Computed values

## sapphire (Al2O3), Hg replacing Al, charge +2, spin 1/2, about C1 symmetry, nucleus: Hg with 6 O at 2.00 to 2.18 Å, part of the defect, 2.18 Å from the atom with the most spin
HSE06 results
remark: the isotropic part lacks core polarization
principal ¹⁹⁹Hg hyperfine coupling smallest in magnitude: -1065 MHz
¹⁹⁹Hg principal hyperfine constant A2 (middle in magnitude): -1355 MHz
Hg-199 hyperfine principal value with the largest modulus: -1368 MHz

## alpha-GaN, Hg replacing Ga, charge 0, spin 1/2, about Cs symmetry, nucleus: Hg with 4 N at 2.17 to 2.32 Å, part of the defect, 2.32 Å from the atom with the most spin
HSE06 results
remark: the isotropic part lacks core polarization
principal ¹⁹⁹Hg hyperfine coupling smallest in magnitude: -1085 MHz
¹⁹⁹Hg principal hyperfine constant A2 (middle in magnitude): -1409 MHz
Hg-199 hyperfine principal value with the largest modulus: -1410 MHz